According to DFT-r2SCAN, a Ga atom (bonded to 4 O at 1.78 to 1.96 Å) in Ga2O3 with an amorphous structure (undefected host, quenched structure no. 6) (remark: such values missed their lab check; a learned potential made the glass) has a gallium-71 quadrupolar coupling C_Q of 33.8 MHz and an electric field gradient asymmetry parameter of 0.57.
At the HSE06 on r2SCAN geometries level, a Ga atom (with a share of the trapped electrons; neighbours O at 1.85, 1.97 and 2.01 Å; nearest metal Ga at 2.51 Å; 1.44 Å from the defect) at an O vacancy (charge 0; the missing O was bonded to 3 Ga; nearest metals Ga at 1.3 Å, Ga at 1.4 Å, Ga at 3.0 Å, Ga at 3.2 Å and Ga at 3.5 Å) in amorphous Ga-Zn oxide (Ga:Zn = 5:1) (remark: such values missed their lab check; a learned potential made the glass; includes a lasting rearrangement of the glass) shows a gallium-71 quadrupolar coupling C_Q of 27.5 MHz and an electric field gradient asymmetry parameter of 0.84.
At the HSE06 on r2SCAN geometries level, a Ga atom (bonded to 5 O; to 4 O without the defect; 3.23 Å from the defect) at an O vacancy holding one H (charge -1; as H on metal; the missing O was bonded to 2 Ga and 1 Zn; nearest metals Zn at 1.8 Å, Ga at 1.8 Å, Ga at 2.4 Å, Ga at 3.0 Å and Ga at 3.2 Å) in amorphous Ga-Zn-O with Ga:Zn = 2:1 (remark: such values missed their lab check; a learned potential made the glass; it may ionize in a larger cell; metals trap two of the electrons) shows a gallium-71 quadrupolar coupling C_Q of -7.7 MHz.
According to LAK on r2SCAN geometries, a Ga atom (bonded to 4 O; to 5 O without the defect; 2.27 Å from the defect) at an O vacancy (charge +2; the missing O was bonded to 4 Ga; nearest metals Ga at 2.1 Å, Ga at 2.3 Å, Ga at 2.4 Å, Ga at 2.7 Å and Ga at 3.1 Å) in amorphous In-Ga-O with In:Ga = 1:5 (remark: such values missed their lab check; a learned potential made the glass; includes a lasting rearrangement of the glass) has a gallium-71 quadrupolar coupling C_Q of -16.7 MHz.